- dissociation of adsorbed CH3OH into CH2OH* and H* on Si-terminated CoSi2(111): harmonic transition-state theory on optB88-vdW//rev-vdW-DF2 (remark: the same calculation in rev-vdW-DF2 missed its lab check on barriers) log10 of the forward rate constant in s⁻¹ at 200 °C -2.7, log10 of the forward rate constant in s⁻¹ at 300 °C -0.2, log10 of the forward rate constant in s⁻¹ at 400 °C 1.6, lg(k_rev/s⁻¹) at 300 °C, site-normalised, unit coverages 1.0, log10 of the reactive uptake coefficient per gas-surface collision at T = 300 °C -11.8
- gaseous SiFI2, name: fluorodiiodosilyl radical: ωB97M-V without VV10//ωB97X-D3(BJ) (remark: not checked against measurements) α_iso (static, electronic) 15.0 Å3
- solid Pb(acac)2, molecular crystal, space group P21/c, 4 formula units per primitive cell: rev-vdW-DF2 average Pb-O bond distance 2.441 Å, nearest O–H distance between neighboring molecules 2.46 Å, nearest C–H distance between neighboring molecules 2.74 Å, min. intermol. H-H dist. 2.19 Å, nearest Pb–O distance between neighboring molecules 2.85 Å
- amorphous In-Ga-Zn oxide (In:Ga:Zn = 2:2:1), O atom (bonded to 1 In and 2 Zn; 2.73 Å from the defect) at interstitial H (charge -1; as a hydroxyl; nearest metals Ga at 2.4 Å, Zn at 2.4 Å, Ga at 2.6 Å, In at 2.8 Å and Zn at 2.9 Å): LAK on r2SCAN geometries (remark: such values missed their lab check; a learned potential made the glass; it may ionize in a larger cell; metals trap two of the electrons, and in HSE06 such forms are almost never as stable as charge +1) C_Q (e²qQ/h) of ¹⁷O 4.75 MHz
- Si–Si oxidation reaction between the HO2⁻ anion and the Si(SiH3)2(OH)–SiH3 molecular cluster model of silicon in water, 1 M etchant, +2 explicit H2O, multi-step oxidation: r2SCAN-D4/SMD//B3LYP-D4 (remark: this method missed its lab check; the change with temperature is unreliable) base-10 logarithm of the per-bond Eyring rate in s⁻¹ at 80 °C and an etchant concentration of 1 mol L⁻¹ 8.5
- alpha-Al2O3, native Al interstitial (Al_{i}), charge -2, spin 1/2, about C3 symmetry, nucleus: Al with 3 O at 1.89 Å, part of the defect and with the most spin: r2SCAN on HSE06 geometries (remark: the state is in doubt) ²⁷Al CQ -31.3 MHz, net unpaired spin inside the atomic Voronoi polyhedron 0.328 electrons
- amorphous In-Ga-Zn-O (In:Ga:Zn = 4:2:3), In atom (bonded to 5 O at 2.09 to 2.35 Å), quenched, defect-free, sample ID 2: r²SCAN (remark: such values missed their lab check, which had only other elements; a learned potential made the glass) ¹¹⁵In C_Q -175 MHz, asymmetry parameter η of the electric field gradient tensor 0.46
- isolated neutral Xe–Tl atom pair, lowest potential curve found, separated-atom asymptote set to zero: scalar-relativistic Hartree-Fock (remark: not checked against measurements; lacks spin-orbit coupling, which matters here) potential energy of interaction with the atoms 3.25 Å apart 0.318 eV, potential energy of interaction with the atoms 3.5 Å apart 0.155 eV
- W in Im-3m, interstitial Cl, most stable site, Cl next to 4 W, Cl taken from Cl2 gas: RPBE on rescaled r2SCAN geometries (remark: not checked against measurements) solution energy without ZPE correction 8.31 eV, energy of solution corrected for zero-point vibrations using r2SCAN frequencies 8.38 eV
- OH-covered a-InGaZnO4 with 6.9 OH nm⁻², reaction O-H* + HfCl4 → O-HfCl3* + HCl (first ligand exchange), surface supercell of 1.16 nm²: RPBE//r2SCAN+rVV10 (remark: not checked against measurements; a more strongly bound state lies off this path; one patch of a glass that a learned potential made) binding energy before reaction (negative if bound) -0.83 eV
- unimolecular decomposition of PFBr(g) to PF(g) and Br(g): CCSD(T)//ωB97X-D3(BJ) (remark: not checked against measurements) bond dissociation energy at 0 K 2.75 eV
- the reaction CH2C(O)CHC(C)O* → CC(O)CHCO* + CH2* on Co(0001): harmonic transition-state theory on RPBE//rev-vdW-DF2 log10 of the forward rate constant in s⁻¹ at 200 °C 3.7, log10 of the forward rate constant in s⁻¹ at 300 °C 5.4, log10 of the forward rate constant in s⁻¹ at 400 °C 6.6, lg(k_rev/s⁻¹) at 300 °C, site-normalised, unit coverages 8.2
- an isolated pair of neutral Ni and Lu atoms, lowest electronic state found, classical scattering by the repulsive part of the potential, by centre-of-mass energy: scalar-relativistic MP2 (remark: not checked against measurements; less sure, as one determinant describes the pair poorly; far from CCSD(T), as second order isn't enough) momentum-transport cross section for collisions at 100 eV 3.88 Å², momentum-transport cross section for collisions at 300 eV 2.58 Å²
- amorphous Ga2O3, O atom (bonded to 3 Ga; 3.61 Å from the defect) at interstitial H (charge -1; as a hydroxyl; nearest metals Ga at 2.5 Å, Ga at 2.6 Å, Ga at 2.6 Å, Ga at 2.7 Å and Ga at 3.0 Å): r²SCAN (remark: such values missed their lab check; a learned potential made the glass; metals trap two of the electrons, and in HSE06 such forms are almost never as stable as charge +1) C_Q (e²qQ/h) of ¹⁷O 4.38 MHz, asymmetry parameter η of the electric field gradient tensor 0.32
- the reaction SiCl2CH3* → SiClCH3* + Cl* on Si-terminated TiSi(210) (axes b < c < a): optB88-vdW//rev-vdW-DF2 (remark: not checked against measurements) reaction energy E_rxn, non-interacting separate adsorbates -0.01 eV
- aqueous-phase Ge–N bond scission by F⁻ in the model cluster Ge(OH)3-NH2 for the oxidised surface of germanium nitride, 3 additional explicit water molecules, 1 M etchant, associative mechanism: LC-ωPBE-D3(BJ)/SMD//B3LYP-D4 (remark: this method missed its lab check; the change with temperature is unreliable) base-10 logarithm of the per-bond Eyring rate in s⁻¹ at 80 °C and an etchant concentration of 1 mol L⁻¹ 4.4